Computed values

## fluorinated MgO(111), with 13.1 bridging F per nm², surface Mg atom (bonded to 3 F and 2 O, and to O of the adsorbate; 0.6 Å below the adsorbate-free surface's top heavy atom; one of 3 alike) beside adsorbed atomic O, at a coverage of 1.09/nm²
PBEsol ΔSCF on r²SCAN+rVV10 geometries results
remark: its lab check passed, but had no case like this; a bond of the surface opens
Mg 2p3/2 core-level shift with respect to the substrate line: 1.01 eV